Calculated properties

| Compound | Symmetry | System | Theory | Result |
|---|---|---|---|---|
| LaAuZn11 | C2/m | 197Au Mössbauer spectrum | r2SCAN meta-GGA | gold quadrupole splitting Δ 0.53 mm/s; zz component of the Au electric-field-gradient tensor in its principal axis system 4.32 ×10²¹ V/m²; electric field gradient asymmetry η at the gold nucleus 0.99 |
| IrPdB | Fdd2, #43 | 193Ir Mössbauer spectrum | r2SCAN meta-GGA | iridium quadrupole splitting Δ 1.89 mm/s; zz component of the Ir electric-field-gradient tensor in its principal axis system 11.4 ×10²¹ V/m²; electric field gradient asymmetry η at the iridium nucleus 0.66 |
| PdAuZn4 | C2/m, #12 | 197Au Mössbauer spectrum | r2SCAN meta-GGA | gold quadrupole splitting Δ 1.37 mm/s; zz component of the Au electric-field-gradient tensor in its principal axis system 12.9 ×10²¹ V/m²; electric field gradient asymmetry η at the gold nucleus 0.17 |
| La3IrSe2 | Fddd, #70 | 193Ir Mössbauer spectrum | r2SCAN+rVV10 | iridium quadrupole splitting Δ -7.07 mm/s; zz component of the Ir electric-field-gradient tensor in its principal axis system -44.9 ×10²¹ V/m²; electric field gradient asymmetry η at the iridium nucleus 0.36 |
| Ca2IrAuN | P4/mmm, #123 | 197Au Mössbauer spectrum | r2SCAN meta-GGA | gold quadrupole splitting Δ -0.47 mm/s; zz component of the Au electric-field-gradient tensor in its principal axis system -4.46 ×10²¹ V/m²; electric field gradient asymmetry η at the gold nucleus 0.00 |
| Pt9Cu2Au | P4/mmm | 197Au Mössbauer spectrum | r2SCAN meta-GGA | gold quadrupole splitting Δ 0.26 mm/s; zz component of the Au electric-field-gradient tensor in its principal axis system 2.48 ×10²¹ V/m²; electric field gradient asymmetry η at the gold nucleus 0.00 |
| Rh3IrZn4 | P4/mmm, #123 | 193Ir Mössbauer spectrum | r2SCAN meta-GGA | iridium quadrupole splitting Δ -0.01 mm/s; zz component of the Ir electric-field-gradient tensor in its principal axis system -0.093 ×10²¹ V/m²; electric field gradient asymmetry η at the iridium nucleus 0.00 |
| BaIrGe2 | Cmcm, #63 | 193Ir Mössbauer spectrum | r2SCAN meta-GGA | iridium quadrupole splitting Δ 2.58 mm/s; zz component of the Ir electric-field-gradient tensor in its principal axis system 16.1 ×10²¹ V/m²; electric field gradient asymmetry η at the iridium nucleus 0.51 |
| ScAgAu2Zn2 | P-3m1 | 197Au Mössbauer spectrum | r2SCAN meta-GGA | gold quadrupole splitting Δ 2.01 mm/s; zz component of the Au electric-field-gradient tensor in its principal axis system 19.0 ×10²¹ V/m²; electric field gradient asymmetry η at the gold nucleus 0.00 |
| Mn2IrO6 | Pnnm, #58 | 193Ir Mössbauer spectrum | r2SCAN meta-GGA | iridium quadrupole splitting Δ -3.84 mm/s; zz component of the Ir electric-field-gradient tensor in its principal axis system -24.7 ×10²¹ V/m²; electric field gradient asymmetry η at the iridium nucleus 0.22 |
| Ni14IrGa | Amm2, #38 | 193Ir Mössbauer spectrum | r2SCAN meta-GGA | iridium quadrupole splitting Δ 0.81 mm/s; zz component of the Ir electric-field-gradient tensor in its principal axis system 5.19 ×10²¹ V/m²; electric field gradient asymmetry η at the iridium nucleus 0.28 |
| CsAuI4 | C2/c, #15 | 197Au Mössbauer spectrum | r2SCAN+rVV10 | gold quadrupole splitting Δ 1.19 mm/s; zz component of the Au electric-field-gradient tensor in its principal axis system 11.0 ×10²¹ V/m²; electric field gradient asymmetry η at the gold nucleus 0.33 |
| CaAu2Ge | Cmcm, #63 | 197Au Mössbauer spectrum | r2SCAN meta-GGA | gold quadrupole splitting Δ -1.60 mm/s; zz component of the Au electric-field-gradient tensor in its principal axis system -14.9 ×10²¹ V/m²; electric field gradient asymmetry η at the gold nucleus 0.31 |
| Au2SnS3 | Cmc21 | 197Au Mössbauer spectrum | r2SCAN+rVV10 | gold quadrupole splitting Δ -5.15 mm/s; zz component of the Au electric-field-gradient tensor in its principal axis system -47.9 ×10²¹ V/m²; electric field gradient asymmetry η at the gold nucleus 0.29 |
| Ba2IrBiN | P4/mmm, #123 | 193Ir Mössbauer spectrum | r2SCAN+rVV10 | iridium quadrupole splitting Δ -9.70 mm/s; zz component of the Ir electric-field-gradient tensor in its principal axis system -62.9 ×10²¹ V/m²; electric field gradient asymmetry η at the iridium nucleus 0.00 |
| Cu2AuSn4 | R-3m, #166 | 197Au Mössbauer spectrum | r2SCAN meta-GGA | gold quadrupole splitting Δ -1.19 mm/s; zz component of the Au electric-field-gradient tensor in its principal axis system -11.2 ×10²¹ V/m²; electric field gradient asymmetry η at the gold nucleus 0.00 |
| ScRhAu | P63/mmc | 197Au Mössbauer spectrum | r2SCAN meta-GGA | gold quadrupole splitting Δ -1.00 mm/s; zz component of the Au electric-field-gradient tensor in its principal axis system -9.44 ×10²¹ V/m²; electric field gradient asymmetry η at the gold nucleus 0.00 |
| MnNi6Ir | P4/mmm | 193Ir Mössbauer spectrum | r2SCAN meta-GGA | iridium quadrupole splitting Δ 0.54 mm/s; zz component of the Ir electric-field-gradient tensor in its principal axis system 3.53 ×10²¹ V/m²; electric field gradient asymmetry η at the iridium nucleus 0.00 |
| Sc2RhIrGa4 | Amm2, #38 | 193Ir Mössbauer spectrum | r2SCAN meta-GGA | iridium quadrupole splitting Δ 2.00 mm/s; zz component of the Ir electric-field-gradient tensor in its principal axis system 12.4 ×10²¹ V/m²; electric field gradient asymmetry η at the iridium nucleus 0.51 |
| Mg3Au4Al | P4/mmm | 197Au Mössbauer spectrum | r2SCAN meta-GGA | gold quadrupole splitting Δ -0.34 mm/s; zz component of the Au electric-field-gradient tensor in its principal axis system -3.13 ×10²¹ V/m²; electric field gradient asymmetry η at the gold nucleus 0.25 |
| Ag8Au2Sn | C2/m | 197Au Mössbauer spectrum | r2SCAN meta-GGA | gold quadrupole splitting Δ 0.36 mm/s; zz component of the Au electric-field-gradient tensor in its principal axis system 3.40 ×10²¹ V/m²; electric field gradient asymmetry η at the gold nucleus 0.02 |
| Ti3Ni2IrAl3 | P-62m, #189 | 193Ir Mössbauer spectrum | r2SCAN meta-GGA | iridium quadrupole splitting Δ 4.25 mm/s; zz component of the Ir electric-field-gradient tensor in its principal axis system 27.5 ×10²¹ V/m²; electric field gradient asymmetry η at the iridium nucleus 0.00 |
| Pd2Cu5Au | I4/mmm, #139 | 197Au Mössbauer spectrum | r2SCAN meta-GGA | gold quadrupole splitting Δ 1.42 mm/s; zz component of the Au electric-field-gradient tensor in its principal axis system 13.3 ×10²¹ V/m²; electric field gradient asymmetry η at the gold nucleus 0.00 |
| VPd2Au | Cmcm, #63 | 197Au Mössbauer spectrum | r2SCAN meta-GGA | gold quadrupole splitting Δ 0.84 mm/s; zz component of the Au electric-field-gradient tensor in its principal axis system 7.62 ×10²¹ V/m²; electric field gradient asymmetry η at the gold nucleus 0.46 |
| IrIn6Sb2 | P-62m, #189 | 193Ir Mössbauer spectrum | r2SCAN+rVV10 | iridium quadrupole splitting Δ 1.12 mm/s; zz component of the Ir electric-field-gradient tensor in its principal axis system 7.25 ×10²¹ V/m²; electric field gradient asymmetry η at the iridium nucleus 0.00 |
| Ti4AuAlC2 | P-6m2, #187 | 197Au Mössbauer spectrum | r2SCAN meta-GGA | gold quadrupole splitting Δ -3.04 mm/s; zz component of the Au electric-field-gradient tensor in its principal axis system -28.6 ×10²¹ V/m²; electric field gradient asymmetry η at the gold nucleus 0.00 |
| Ba3ScIrO6 | R-3c, #167 | 193Ir Mössbauer spectrum | r2SCAN meta-GGA | iridium quadrupole splitting Δ 0.52 mm/s; zz component of the Ir electric-field-gradient tensor in its principal axis system 3.35 ×10²¹ V/m²; electric field gradient asymmetry η at the iridium nucleus 0.00 |
| Cs3LiIrO4 | C2/c, #15 | 193Ir Mössbauer spectrum | r2SCAN meta-GGA | iridium quadrupole splitting Δ 7.97 mm/s; zz component of the Ir electric-field-gradient tensor in its principal axis system 51.6 ×10²¹ V/m²; electric field gradient asymmetry η at the iridium nucleus 0.12 |
| Zr2IrAl3 | P63/mmc, #194 | 193Ir Mössbauer spectrum | r2SCAN meta-GGA | iridium quadrupole splitting Δ 1.29 mm/s; zz component of the Ir electric-field-gradient tensor in its principal axis system 8.36 ×10²¹ V/m²; electric field gradient asymmetry η at the iridium nucleus 0.00 |
| Pt3IrTe8 | C2/m, #12 | 193Ir Mössbauer spectrum | r2SCAN+rVV10 | iridium quadrupole splitting Δ 1.71 mm/s; zz component of the Ir electric-field-gradient tensor in its principal axis system 11.0 ×10²¹ V/m²; electric field gradient asymmetry η at the iridium nucleus 0.19 |
| double perovskite Sr2CuIrO6 | - | 193Ir Mössbauer spectrum | r2SCAN meta-GGA | iridium quadrupole splitting Δ -1.09 mm/s; zz component of the Ir electric-field-gradient tensor in its principal axis system -7.04 ×10²¹ V/m²; electric field gradient asymmetry η at the iridium nucleus 0.12 |
| Nb3AuN | Cmcm | 197Au Mössbauer spectrum | r2SCAN meta-GGA | gold quadrupole splitting Δ 3.35 mm/s; zz component of the Au electric-field-gradient tensor in its principal axis system 30.6 ×10²¹ V/m²; electric field gradient asymmetry η at the gold nucleus 0.45 |